DFT results

* hafnon (HfSiO4), Cu-on-Hf substitution (CuHf), charge -2, spin 1/2, about C2v symmetry: HSE total copper spin population 0.85 electrons, total hafnium spin population 0.00 electrons, total oxygen spin population 0.14 electrons, total silicon spin population 0.01 electrons
* monoclinic HfO2 [P21/c], Si on Hf's site next to interstitial Cu, charge 0, spin 1/2, about C1 symmetry: DD-PBE0 on HSE06 geometries total copper spin population 0.38 electrons, total hafnium spin population 0.03 electrons, total oxygen spin population 0.30 electrons, total silicon spin population 0.29 electrons